DFT results

tantala [Cmcm, no. 63]
functional: r2SCAN shifted to the HSE06 gap
refractive index along the a axis at 589 nm: 2.00
n (E ∥ b, λ = 589 nm): 2.10
RI at 589 nm (along c): 2.06
experiment: Ta2O5 (phase not stated): refractive index = 2.28 (at 400 nm), refractive index = 2.24 (single crystal, at 514.5 nm)

As₂Te₂Se [R-3m, no. 166]
functional: r2SCAN+rVV10
bulk-to-shear modulus ratio: 1.54
longitudinal sound velocity: 3.32 km s⁻¹
S-wave velocity VS: 1.96 km s⁻¹
Debye sound velocity vD: 2.17 km s⁻¹
TD: 216 K
theoretical minimum κL: 0.45 W/m·K

Ca₂GaGeN [P2₁/m, no. 11]
functional: r2SCAN
b-axis hole mass mh,b: 0.082 m_e
hole mass 3° off the c-axis: 0.96 m_e
hole effective mass mh* at 3° from the (100) normal: 1.4 m_e

Ba₃PaZr₂O₉ [P-3m1, no. 164]
functional: HSE06
calculated band gap: 1.0 eV

Fr3Cl2F [P-3m1]
functional: r2SCAN+rVV10
VB1–VB2 splitting: 0.00 eV

indium(III) telluride [Cc, no. 9]
functional: r2SCAN+rVV10 shifted to the HSE06 gap
refractive index in the long-wavelength limit: 2.97
electronic dielectric constant: 8.83
index of refraction n for 589 nm light: 3.59
optical birefringence (λ → ∞): 0.114
birefringence (λ = 589 nm): 0.246
optical absorption edge at 1 μm⁻¹ (direct transitions only): 1.42 eV

Sc₂HfCu₃ [Cmmm, no. 65]
functional: r2SCAN
400–700 nm absorption cross section per volume of a sphere in water in the small-particle limit: 23 μm²/μm³
700–1350 nm absorption cross section per volume of a sphere in water in the small-particle limit: 8.7 μm²/μm³

YHf2Ga9 [P4/mmm]
functional: r2SCAN
yttrium 4d density of states at the Fermi energy per eV per yttrium atom: 0.28
hafnium 5d density of states at the Fermi energy per eV per hafnium atom: 0.44
gallium 4s density of states at the Fermi energy per eV per gallium atom: 0.080
gallium 4p density of states at the Fermi energy per eV per gallium atom: 0.17

LiInCl₂ [Ima2, no. 46]
functional: r2SCAN+rVV10
c-axis hole effective mass: 0.43 m_e
mh* (∥ a): 1.7 m_e
b-axis hole mass mh,b: 2.2 m_e

YCoSn [P-62m, no. 189]
functional: r2SCAN
density of states at the Fermi energy including spin-orbit interaction: 0.47 per eV per atom

SrLa2Se4 [Pnma]
functional: r2SCAN+rVV10
E_above_hull: 55 meV atom⁻¹
cohesive energy: 5.36 eV atom⁻¹
density ρ: 5.45 g/cm^3

Sr3Fe2TeO9 [P-3c1]
functional: r2SCAN+U
O 2p orbital occupancy per atom: 5.2
band center ε_2p − E_VBM of occupied O states: -2.16 eV